Simulation summary

Within hybrid DFT (HSE06), Mg1 Zr3 (#69) is found to have a DOS near EF (about ±0.4 eV) of 0.739 states/eV per atom.
Ni substituting for Si in Sc5SiTe4 (I4/m) (1 in 4) was studied in hybrid DFT (HSE06), where its DOS near EF (about ±0.4 eV) equals 0.356 states/eV per atom.
The Ta_Mo defect (site 2 of 3) in Mo3 S2 Se6 Ti1 (#156) (1 in 12) was studied in hybrid DFT (HSE06), where its DOS near EF (about ±0.4 eV) equals 0.132 states/eV per atom.
Within hybrid DFT (HSE06), La2 O2 Sn3 Y4 (#139) is found to have a DOS near EF (about ±0.4 eV) of 0.464 states/eV per atom.
Within mBEEF, Cd1 Hf2 Pt2 Zn1 (#2) is found to have a DOS near EF (about ±0.4 eV) of 0.391 states/eV per atom.
Within MS-B86bl, the neutral Pd_Pt defect in Ba1 Pd8 Pt4 (#12) (26-atom cell) is found to have a DOS near EF (about ±0.4 eV) of 1.201 states/eV per atom.
The neutral Snᵢ defect in Cu1 In2 Sn2 (#15) (30-atom cell) was studied in DFT (PBEsol), where its DOS near EF (about ±0.4 eV) equals 0.423 states/eV per atom.
The neutral Laᵢ defect in La3 Ru2 Zn9 (#12) (28-atom cell) was studied in DFT (PBEsol), where its DOS near EF (about ±0.4 eV) equals 0.638 states/eV per atom.